compound & symmetry & system & functional & remark & (-/+) thermodynamic transition level above the valence band edge [eV] & (-/+) thermodynamic transition level below the conduction band edge [eV] \\
\hline
YAlTeO6 & P-31c & F on O's site & r2SCAN with HSE06 band edges & further charges may be stable & 3.77 & 1.87 \\